When In5N2P3 [Cm] (-2% biaxial strain in the (11-20) plane) is calculated with PET-OMat-S (machine-learned potential), the average volume per atom is 21.6 Å3/atom. We ran DFT (LDA) on monoclinic Nb₂W₂Se₇Te [Cm, no. 8] (-1.5% (100) biaxial strain) and found that its strain energy per atom is 6.559 meV atom⁻¹ and its average in-plane normal stress (+ tensile, − compressive) is -3.240 GPa. We ran r2SCAN+D3(BJ) on orthorhombic AlPTe₄ [I222, no. 23] and found that its calculated energy gap is 0.00 eV. When orthorhombic BaTiO₃ (uniaxially strained by +3% along [100]) is calculated with DFT (LDA), the harmonic average of the effective mass of holes over crystal directions is 1.214 mₑ. We ran MS2 on trigonal MgHgSeTe [P3m1, no. 156] (remark: doubtful: it includes the strain energy of another functional's geometry) and found that its ΔHf is -0.59 eV/atom. When orthorhombic InGa₃P₃As [Amm2, no. 38] is calculated with DFT (r2SCAN), the lattice parameter a is 3.967 Å, the lattice constant b is 7.951 Å, the c is 11.26 Å, the ρ is 4.598 g cm⁻³ and the average nearest-neighbor distance is 2.392 Å. We ran DFT (r2SCAN) on CdZnV2O7 [Ima2] and found that its net magnetic moment μ is 0.00 μ_B/atom. We ran DFT-PBEsol on tetragonal Ca₂LaTaN₄ [I4̄m2, no. 119] (remark: doubtful) and found that its density of states within about 0.2 eV of the Fermi energy is 0.047 states/eV per atom.